Computed values

| formula | symmetry | case | theory | remark | result |
|---|---|---|---|---|---|
| Al2MgSiN4 | I-42m | - | r2SCAN+rVV10 | - | lattice thermal conductivity in its best direction at 300 K by the Boltzmann equation in r2SCAN 127.81 W/(m K) |
| Tb2OSeF2 | P63/m | - | r2SCAN | - | volume 16.1 Å³/atom |
| FeCuPr2O6 | P21/c | - | r2SCAN+U | without LO-TO splitting | highest zone-center phonon 604 cm-1 |
| CoFe6Si | P4/mmm | - | r2SCAN | - | shear modulus 88 GPa; Young's modulus 227 GPa |
| SnMg2GeP4 | I-4 | - | r2SCAN+rVV10 | - | volume 23.3 Å³/atom |
| AlNbIr2 | P4/mmm | - | r2SCAN | - | magnetic moment 0.00 μB/atom |
| PbTi2SnO6 | P4/mmm | - | HSE06 | - | calculated least direct gap 2.06 eV |
| InI2 | Pnna | - | HSE06 | - | magnetic moment 0.00 μB/atom |
| SnAl2Te | I-42d | temperature: 600, bands: hse06, doping: 19 | Boltzmann transport at a constant relaxation time (r2SCAN's bands fitted to HSE06's, with spin-orbit coupling) | - | Seebeck coefficient with 10¹⁹ holes per cm³ at 600 K from the bands alone 393 μV/K; conductivity mass with 10¹⁹ holes per cm³ at 600 K 0.55 mₑ; complexity factor with 10¹⁹ holes per cm³ at 600 K 2.6; peak power factor with holes at 600 K for 10 fs 32.4 μW/(cm K²); peak power factor with holes at 600 K for 10 fs along the best axis 36.0 μW/(cm K²); ratio of the best axis's peak power factor with holes at 600 K to the worst axis's at that doping 1.2 |
| K2C2O4 | Pbam | - | r2SCAN+rVV10 | - | calculated band gap 3.07 eV |
| Al3ZnPd4 | R-3m | - | r2SCAN | - | volume 14.1 Å³/atom |
| brownmillerite GaScSr2O5 | - | - | r2SCAN | - | bulk modulus 123 GPa |
| monoclinic WY2O6 | - | - | r2SCAN | - | lattice thermal conductivity along a at 300 K by the Boltzmann equation in r2SCAN 4.37 W/(m K); lattice thermal conductivity along b at 300 K by the Boltzmann equation in r2SCAN 5.70 W/(m K); lattice thermal conductivity along c at 300 K by the Boltzmann equation in r2SCAN 4.18 W/(m K); free path beyond which half of the heat is carried at 300 K by the Boltzmann equation in r2SCAN 41.3 nm; mean lattice thermal conductivity with one isotope of each element at 300 K by the Boltzmann equation in r2SCAN 4.74 W/(m K); share of the heat-carrying phonons' scattering that is by four-phonon collisions at 300 K by the Boltzmann equation in r2SCAN 3.2 % |
| GaNi4Ge3 | Pmc21 | - | r2SCAN | - | spin polarisation of the current, negative for the minority spin 0.00 %; lowest plasma frequency of any direction 2.85 eV; highest plasma frequency of any direction 6.01 eV; resistivity times mean free path 13.5 10⁻¹⁶ Ω m²; resistivity times mean free path, along the best axis 8.8 10⁻¹⁶ Ω m²; resistivity times mean free path, along the worst axis 30.5 10⁻¹⁶ Ω m² |
| Ni4Co4Fe(1 0 0) slab | I4/mmm | - | r2SCAN | - | surface energy 2.54 J/m2 |
| PdSr3Ba2 | Cmcm | - | PBEsol | - | density 4.00 g/cm³; energy above competing phases 24 meV/atom; states at Fermi level 0.75 per eV per atom |